[PBEsol on HSE06 geometries] 2H-aluminum nitride, Cr_Al, charge 0, spin 3/2, about Cs symmetry, nucleus: Al with 4 N at 1.85 to 1.90 Å, 3.15 Å from the atom with the most spin, mean of 2 alike (remark: the isotropic part lacks core polarization): ²⁷Al Fermi contact coupling A_iso = 6.87 MHz, ²⁷Al anisotropic hyperfine constant b (A∥ = a + 2b) = 0.55 MHz